compound & space group & method & remark & result \\
\hline
Ag2MgGeO4 & Pc & HSE06 hybrid DFT & with a line 93% as strong at 753 cm⁻¹ & frequency of the strongest infrared line in HSE06 470 cm⁻¹ \\
Ca3PbTi4O12 & Pm & HSE06 hybrid DFT & with a line 91% as strong at 194 cm⁻¹ & frequency of the strongest infrared line in HSE06 94 cm⁻¹ \\
Ho3CrO6 & R-3 & HSE06 hybrid DFT & with a line 87% as strong at 454 cm⁻¹ & frequency of the strongest infrared line in HSE06 367 cm⁻¹ \\
DyMg2Cr3S8 & R-3m & HSE06 hybrid DFT & with a line 99% as strong at 367 cm⁻¹ & frequency of the strongest infrared line in HSE06 305 cm⁻¹ \\
lithium hexafluoroferrate (Li3FeF6) & R-3 & HSE06 hybrid DFT & with a line 81% as strong at 125 cm⁻¹ & frequency of the strongest infrared line in HSE06 471 cm⁻¹ \\
TiGeO3 & R-3 & HSE06+D3 & with a line 92% as strong at 270 cm⁻¹ & frequency of the strongest infrared line in HSE06 423 cm⁻¹ \\
Cu3VO6 & Cmc21 & HSE06 hybrid DFT & with a line 95% as strong at 632 cm⁻¹ & frequency of the strongest infrared line in HSE06 919 cm⁻¹ \\
NiGeTeO6 & P312 & HSE06 hybrid DFT & - & frequency of the strongest infrared line in HSE06 562 cm⁻¹; strength of the strongest infrared line in HSE06 1975 km/mol per formula unit; strength per volume of all the infrared lines in HSE06 60.71 km/mol per Å³; share of the strongest infrared line in the strength of all, in HSE06 34 %; highest vibration at Γ, without the longitudinal shift, in HSE06 735 cm⁻¹ \\